Computed values

At the DFT-PBEsol level, NpCuPO in P4/nmm shows a density of electronic states g(E) within roughly 0.2 eV on either side of the Fermi level of 1.369 states/eV per atom, a spin polarization ratio near the Fermi energy of 95.02 % and a maximum atom-resolved spin moment of 2.684 μ_B.
According to DFT (LDA), Ag2 La1 Sn2 in I4/mmm has a density of electronic states g(E) within roughly 0.2 eV on either side of the Fermi level of 0.278 states/eV per atom.
At the MS-PBEl level, Fe1 La1 Si3 in I4mm (-1.5% axial strain in the [110] direction) shows a density of electronic states g(E) within roughly 0.2 eV on either side of the Fermi level of 0.438 states/eV per atom, a ΔE vs. the undeformed cell of 2.228 meV/atom and a uniaxial stress σ (positive in tension) of -2.874 GPa.
According to DFT (LDA), NiAl2 in C2/m (+1.5% biaxial strain in the (100) plane) has a density of electronic states g(E) within roughly 0.2 eV on either side of the Fermi level of 0.400 states/eV per atom, a ΔE vs. the undeformed cell of 4.196 meV/atom and a ⟨σ∥⟩ (tension positive) of 3.380 GPa.
According to DFT-PBEsol, ordered Ta1.5Nb1.5W in Imm2 (using the Ta3W2Mo3 cell parameters) has a density of electronic states g(E) within roughly 0.2 eV on either side of the Fermi level of 0.961 states/eV per atom.
At the DFT-HSE06 level, Ir3Se2Te4 in C2/m (+1.5% uniaxial strain along [100], other dimensions held) shows a density of electronic states g(E) within roughly 0.2 eV on either side of the Fermi level of 0.149 states/eV per atom.
According to DFT-PBEsol, Ge2 Mo1 Si4 W2 in Fmm2 (+1.5% [001]/[100] shear strain) has a density of electronic states g(E) within roughly 0.2 eV on either side of the Fermi level of 0.119 states/eV per atom, a ΔE vs. the undeformed cell of 1.363 meV/atom and a shear stress of 2.087 GPa.
According to DFT-PBEsol, C4 Cr2 Ta1 Zr1 in P2/m (using the Cr2TaNbC4 cell parameters) has a density of electronic states g(E) within roughly 0.2 eV on either side of the Fermi level of 0.710 states/eV per atom, a spin polarization ratio near the Fermi energy of 44.31 %, a VRH shear modulus G of 168.1 GPa, an aggregate Young's modulus Y (VRH) of 424.4 GPa, a maximum atom-resolved spin moment of 1.326 μ_B and a VRH Poisson's ratio of 0.262.
According to vdW-DF3-opt1, Ag1 Al1 Ni1 Ti1 in F-43m has a density of electronic states g(E) within roughly 0.2 eV on either side of the Fermi level of 0.572 states/eV per atom and an average band velocity magnitude at EF of 2.266 10⁵ m/s.
According to DFT-PBEsol, Cu2 Mg1 N4 W1 in I-42m has a density of electronic states g(E) within roughly 0.2 eV on either side of the Fermi level of 0.680 states/eV per atom.
At the DFT-HSE06 level, Mo4Pt5Pd in P4/mmm shows a density of electronic states g(E) within roughly 0.2 eV on either side of the Fermi level of 0.589 states/eV per atom.
According to DFT-PBEsol, Co3 Mn1 Ni2 Pt2 in P-4m2 has a density of electronic states g(E) within roughly 0.2 eV on either side of the Fermi level of 1.073 states/eV per atom, a spin polarization ratio near the Fermi energy of -23.91 % and a maximum atom-resolved spin moment of 3.295 μ_B.
At the PBEsol+SOC level, C1 Ge1 Si2 in Pmc21 ((100)-plane biaxial strain: -0.5%) shows a density of electronic states g(E) within roughly 0.2 eV on either side of the Fermi level of 0.076 states/eV per atom.
According to DFT-PBEsol, Al2 Au2 Li2 Sr1 in R-3m has a density of electronic states g(E) within roughly 0.2 eV on either side of the Fermi level of 0.444 states/eV per atom, an elastic constant C11 of 113.0 GPa, an elastic constant C12 of 56.59 GPa, an elastic constant C13 of 20.95 GPa, an elastic constant C33 of 33.76 GPa and an elastic constant C44 of -6.38 GPa.
According to DFT-PBEsol, Cu3 Lu1 P2 in P-3m1 has a density of electronic states g(E) within roughly 0.2 eV on either side of the Fermi level of 0.089 states/eV per atom, a VRH shear modulus G of 30.85 GPa, an aggregate Young's modulus Y (VRH) of 85.82 GPa, an elastic constant C11 of 249.2 GPa, an elastic constant C12 of 109.5 GPa and an elastic constant C13 of 81.89 GPa.
At the SCAN+rVV10 level, Ga1 In2 S1 in Cmcm shows a density of electronic states g(E) within roughly 0.2 eV on either side of the Fermi level of 0.357 states/eV per atom.